Compound & Symmetry & System & Functional & Remark & Result \\
\hline
P21/c ZrO$_2$ co-doped with 6.25% La and 6.25% Sc on the cation sublattice, charge-compensated by vacancies on 3.12% of O sites & - & unstressed, disorder represented by a single Zr$_{28}$La$_2$Sc$_2$O$_{62}$ quasirandom cell & hybrid DFT (HSE06) & not checked against measurements & computed band gap (counting any defect levels) 5.33 eV \\
hafnium zirconate & #7 & point defect Ta$_{\mathrm{Hf}}$, polar orthorhombic phase, Hf and Zr in alternate (001) planes, charge -1, spin 1, about C1 symmetry, nucleus: O with 1 Hf at 2.09 Å, 1 Zr at 2.10 Å and 1 Ta at 2.11 Å, 2.11 Å from the atom with the most spin & r²SCAN on HSE06 geometries & - & quadrupole coupling eQVzz/h of ¹⁷O 1.85 MHz; net spin on the atom (in its Voronoi cell) 0.059 electrons \\
SiH(NMe2)3 adsorbed on bare wurtzite ZnO(10-10) & - & coverage 0.75 per nm², reacted: split into SiC6H18N3 (on O and Zn) and H (on Zn), 1 Si-H bond opened & HSE06-D3//r²SCAN+rVV10 & not checked against measurements; other products may be lower & reactive adsorption energy from the gas (negative if exothermic) -2.81 eV \\
a (101) superlattice of rutile TiO2 and HfO2 & - & 1 and 3 cation planes in turn, stress-free, space group Pc, the ideal rutile cell's axes & DFT (PBEsol) & not checked against measurements; the cell is polar, so this may be a frozen ferroelectric's response; undoped rutile TiO2 comes out much too soft & ionic polarization from formal charges 8.8 μC/cm² \\
an extra In atom in amorphous Ru50Ti50 & - & relaxed from the largest voids, mean over sites & DFT (r2SCAN) & this method missed its lab check; a learned potential made the glass; some hops end in hardly any well; single hops understate the barrier to diffusion & barrier of the easiest single hop 1.12 eV \\
aminated m-HfO$_2$(001) surface with bridging NH$_2$ and bridging OH coverages of 3.8 and 3.8 nm⁻², respectively & - & Cl atom (bonded to Mo) of intact adsorbed MoO2Cl2, θ = 0.95 nm⁻² & r²SCAN on r²SCAN+rVV10 geometries & the surface is metastable, as it has a lower form & Bader charge of Cl (ground state) -0.51 e; Bader charge of Cl (with the core hole, counting its charge) 0.12 e; adsorbate's gain of Bader electrons with the core hole (which overstates the charge transfer) 0.23 \\
As dangling bond with one As, one Ga and one In back-bond near the Al$_2$O$_3$/As-terminated In$_{0.5}$Ga$_{0.5}$As(001) interface & - & 1.3 Å into the In0.5Ga0.5As from interface 1, the upper As-terminated (001) face of In0.5Ga0.5As against Al2O3, total charge -1, reaction: As-H → bare As + H in a nearby bond & HISS & one path at one site in one model; the bonds that change differ from those named; an end point may not be fully relaxed; may include a change elsewhere in the stack; more than one step, with one saddle converged; not checked against measurements & energy of the transition state relative to the neutral passivated site alone and an electron at the conduction edge of In0.5Ga0.5As 1.23 eV \\
first intermediate in the aqueous cleavage of the Si-Si bond of Si(OH)3-Si(GeH3)3 (a cluster model of SiGe) by HF & - & 3 further explicit waters, etchant at 1 mol/L, associative path; at this point: adduct & ωB97M-V/SMD//B3LYP-D4 & - & Si-Si Wiberg bond order (bond to the leaving group) 0.83; intrinsic atomic orbital charge on the central Si 1.61 e; intrinsic atomic orbital charge on the leaving Si -0.14 e; Si-F Wiberg bond order (new bond) 0.45 \\
InAlP$_2$ & #115 & point defect As$_{\mathrm{In}}$ & DFT (r2SCAN) & - & local moment on the As atom (charge -1, in its PAW sphere) 0.23 μB \\
V_Ge near the interface of SiO$_2$ on a strain-relaxed Si$_{0.25}$Ge$_{0.75}$(001) substrate & - & depth in Si$_{0.25}$Ge$_{0.75}$ = 2.1 Å relative to interface 2, first-shell neighbours 2×Ge, 2×Si & hybrid DFT (HSE06) & one site in one model; this method missed its lab check & isotropic Ge-73 hyperfine coupling of the atom with the most spin (charge state +1) -103.8 MHz \\
Ta$_2$AlC & #194 & interstitial Be diffusion & DFT (r2SCAN) & not checked against measurements & migration barrier (within the (001) plane) 1.15 eV; upper bound on the migration barrier (in all three dimensions) 5.07 eV; solution energy at the highest saddle (against bulk Be) 2.00 eV \\
single N atom inserted into amorphous W$_{64}$B$_{20}$N$_{16}$ & - & single model, ground-state site, W neighbours (2.07, 2.08, 2.13, 2.25, 2.32 Å), ZPE not included & DFT (r2SCAN) & not checked against measurements; a cell of the glass isn't fully settled; a most stable site has a host atom moved to another place, and a lower one may have been missed; a learned potential made the glass & solution energy at the most stable site (per atom, from N2 gas) -1.17 eV \\
polar orthorhombic (Pca21) Hf$_{0.5}$Zr$_{0.5}$O$_2$ with Sr on 3.12% of the cation sites and compensating vacancies on 1.56% of the O sites & - & (111) film under +2% biaxial strain, one quasirandom Zr$_{16}$Hf$_{15}$SrO$_{63}$ supercell, lowest of the unconstrained polarization-reversal paths found, 32 f.u. reversed & HSE06 on r²SCAN+rVV10 geometries & - & computed band gap (at the transition state) 5.63 eV \\
unsupported (001) nanosheet comprising 6 cationic layers of m-ZrO$_2$ (P21/c) & - & 2×1 cell, bare, 1 Ge_Zr per 54 Å² cell, dopants in the outermost cation layer & PBEsol on r²SCAN+rVV10 geometries & the same calculation in r2SCAN+rVV10 missed its lab check; the doped film is only metastable with the dopants in the middle & segregation energy from the film's middle (negative if favorable) -1.109 eV per Ge \\
In$_2$O$_3$ in the amorphous phase & - & In atom (neighbours O at 2.08, 2.09, 2.17, 2.20, 2.25 and 2.42 Å; nearest metal In at 3.07 Å; 2.6 Å from the defect) at interstitial H (charge +1; as a hydroxyl; nearest metals In at 2.5 Å, In at 2.6 Å, In at 2.7 Å, In at 2.8 Å and In at 2.9 Å) & HSE06 ΔSCF on r²SCAN geometries & not checked against measurements; a learned potential made the glass; without the cell's charged background, about 0.2 eV higher per unit of positive charge & core-level In 3d binding-energy shift (relative to its element's mean in the defect-free film) 0.29 eV \\
amorphous In-Ga oxide (In:Ga = 1:2) & - & In atom (neighbours O at 2.03, 2.11, 2.13, 2.18 and 2.19 Å; nearest metal Ga at 3.18 Å; 2.44 Å from the defect) at an O vacancy (charge +2; the missing O was bonded to 2 In and 2 Ga; nearest metals Ga at 2.3 Å, In at 2.4 Å, Ga at 2.4 Å, In at 2.4 Å and Ga at 3.3 Å) & LAK ΔSCF on r²SCAN geometries & not checked against measurements; a learned potential made the glass; without the cell's charged background, about 0.2 eV higher per unit of positive charge & core-level In 3d binding-energy shift (relative to its element's mean in the defect-free film) 0.09 eV \\
germanium & - & N$_{\mathrm{Ge}}$–C$_{\mathrm{Ge}}$, most stable geometry for each charge state & hybrid DFT (HSE06) & - & relaxation volume (charge 0) -37.1 Å³; slope of the formation energy with tensile biaxial strain in the (001) plane (charge 0) 218 meV/%; slope of the formation energy with tensile strain under uniaxial stress along [110] (charge 0, minimum over orientations) 20 meV/%; slope of the formation energy with tensile strain under uniaxial stress along [110] (charge 0, maximum over orientations) 193 meV/% \\
wurtzite CdS (P63mc) with Cl on 1.39% of the S sites (2.8×10²⁰ cm⁻³) & - & periodic array of neutral dopants, at the undoped r2SCAN+rVV10 lattice, no spin-orbit coupling & LAK on r²SCAN geometries & not checked against measurements & shift of the valence band edge on doping (aligned at the host's cores) -0.021 eV; spectral weight kept by the valence band edge 98 %; share of the valence band edge on Cl 0.1 %; shift of the conduction band edge on doping (aligned at the host's cores) -0.038 eV; spectral weight kept by the conduction band edge 99 %; share of the conduction band edge on Cl 0.6 % \\
Ni3Si & Pm-3m & dissolved Os, rich limits set by the pure elements or spontaneous vacancies, ignoring other compounds & RPBE on r²SCAN geometries & the same calculation in r2SCAN missed its lab check & equilibrium activation energy of diffusion by Ni vacancies, from its most stable site (Ni-rich) 2.52 eV; equilibrium activation energy of diffusion by Ni vacancies, from its most stable site (Si-rich) 1.95 eV \\
the aqueous cleavage of the Ga-N bond of Ga(NH2)2(NH3)-NHGa(NH2)2(NH3) (a cluster model of GaN) by H2O2 (keeping its O-O bond) & - & 3 further explicit waters, etchant at 1 mol/L, a path on which the metal first binds the new group & ωB97M-V/SMD//B3LYP-D4 & this method missed its lab check; the metal has fewer neighbors than in many solids, so may react far more easily than its film; the metal may hold too few waters; ωB97M-V's barriers on metals are below measured ones; forms with a further bridge, which can be much lower, were left out & gas-phase electronic part of the Gibbs energy barrier at 25 °C 33.2 kJ/mol; continuum solvation part of the Gibbs energy barrier at 25 °C 16.5 kJ/mol; zero-point part of the Gibbs energy barrier at 25 °C -6.0 kJ/mol; thermal enthalpy part of the Gibbs energy barrier at 25 °C -1.7 kJ/mol; entropic (-TΔS) part of the Gibbs energy barrier at 25 °C 3.0 kJ/mol \\
monoclinic ZrO2 & P21/c & N on O's site next to Si on Zr's site, charge +2, spin 1/2, on the O site with 3 Zr at a mean 2.09 Å, about C1 symmetry, nucleus: O with 3 Zr at 2.05 to 2.15 Å, 2.69 Å from the atom with the most spin & hybrid DFT (HSE06) & - & isotropic ¹⁷O hyperfine coupling a -2.92 MHz; axial ¹⁷O hyperfine coupling b (A∥ = a + 2b) -2.00 MHz; net spin on the atom (in its Voronoi cell) 0.010 electrons; net p spin on the atom (in its PAW sphere) 0.008 electrons \\
gas-phase dissociative ionization e⁻ + Cu(nacnac)(OH2) → Cu(nacnac) + H2O⁺ + 2 e⁻ & - & nacnac: N,N'-dimethyl-2,4-pentanediiminato & B2GP-PLYP-D3(BJ)//ωB97X-D3(BJ) & not checked against measurements & thermochemical threshold energy at 0 K 12.74 eV \\
gaseous SeHEt & - & name: ethylhydridoselenium & binary-encounter-Bethe (BEB) theory on G0W0 levels//ωB97X-D3(BJ) & not checked against measurements & electron-impact ionization rate coefficient (Maxwellian electrons, kT = 2 eV) 4.6e-16 m³/s; electron-impact ionization rate coefficient (Maxwellian electrons, kT = 3 eV) 3.2e-15 m³/s; electron-impact ionization rate coefficient (Maxwellian electrons, kT = 5 eV) 1.8e-14 m³/s; electron-impact ionization rate coefficient (Maxwellian electrons, kT = 10 eV) 8.5e-14 m³/s \\
the reaction CO2* → CO* + O* on Ir(211) precovered with 7.3 CO per nm² & - & 1.09 nm² cell & rev-vdW-DF2 & the layer has a lower arrangement that the search missed; the barrier may be too high, as the path starts above the reactants' lowest state; counts from the reactant's rearranged layer & C-O distance in the transition state (breaking bond) 1.72 Å; magnitude of the transition state's imaginary frequency (rigid slab) 396 cm-1; net Bader charge on the adsorbate in the transition state -0.75 e; zero-point correction to the forward barrier -0.07 eV \\